Computed values

Crystal; Symmetry; Case; Functional; Remark; Result; measured
GaAlBP3; P3m1; +1.5% biaxial strain in the (0001) plane, other dimensions held; MACE-MPA-0 (machine-learned potential); -; "strain energy 4.898 meV/atom; mean in-plane stress (negative in compression) 2.869 GPa"; -
ZrSrSO6; P312; under +2.4% shear between [11-20] and [0001]; DFT (PBEsol); -; "lowest optical phonon frequency at Γ (imaginary shown as negative) 42.14 cm-1; average high-frequency dielectric constant 3.764; polarization-averaged long-wavelength refractive index 1.940"; -
PbSrNa2I6; R3; -; r2SCAN meta-GGA; -; E_f -1.53 eV atom⁻¹; -
Ba2LiNTe; P4/mmm; -; r2SCAN meta-GGA; -; atomic volume 27.7 A^3/atom; -
AuAg2Rb3Cl6; C2/m; -; DFT (PBEsol); without LO-TO splitting; highest Γ-point phonon frequency 348 cm-1; -
YPt3Ga4; P4/mmm; -; PET-OMat-S (machine-learned potential); without LO-TO splitting; highest Γ-point phonon frequency 196 cm-1; -
In2CdTi2Zr; I4/mmm; -; DFT-LDA; -; mean density of states in a window of roughly ±0.4 eV centred on E_F 0.938 states/eV per atom; -
ordered In0.2Ga0.8As; I-4m2; at the lattice parameters of InGa4P5; SOGGA11-X; -; calculated E_gap 3.51 eV; "In0.2Ga0.8As (alloy, F-43m): band gap 1.13 eV (film, 300 K, direct; epitaxial single crystal on (100) GaAs, n = 1e17-1e18 cm-3, electroreflectance)"
BN; P-6m2; -4.5% axial strain along [1-100] at fixed cross-section; r²SCAN+rVV10; -; "mean nearest-neighbour distance 1.395 Å; smallest first-neighbour distance of boron 1.395 Å; longest B–neighbour distance in the first coordination sphere 1.419 Å"; -
ordered ZnSe0.25Te0.75; Pmm2; -; N12; -; lowest optical phonon frequency at Γ (imaginary shown as negative) 50.56 cm-1; -
AlCuPtIr; Pmmm; -; HSE06 hybrid DFT; -; "mean density of states in a window of roughly ±0.2 eV centred on E_F 0.284 states/eV per atom; average v_F 6.028 10⁵ m/s; arithmetic mean of the Voigt and Reuss shear moduli 87.20 GPa; Young's modulus (Voigt–Reuss–Hill average) 232.2 GPa; ν (Hill average) 0.332; speed of sound (longitudinal, polycrystalline) 4.833 km/s"; -
CdZn2Pd6V3; Cmmm; -; DFT (PBEsol); -; bulk modulus K 182 GPa; -
SnGa4; C2/m; -; DFT (PBEsol); -; lowest optical phonon frequency at Γ (imaginary shown as negative) 57.26 cm-1; -
γ′-Co3Ti; -; -0.75% (001) biaxial strain; MACE-MPA-0 (machine-learned potential); without LO-TO splitting; highest Γ-point phonon frequency 286 cm-1; -
GaFeMn2; F-43m; -3% (001) biaxial strain; DFT (PBEsol); doubtful; lowest optical phonon frequency at Γ (imaginary shown as negative) 196.5 cm-1; -
Ni3MnS4; P-43m; -2.25% (110) biaxial strain; LAK; -; calculated E_gap 0.00 eV; -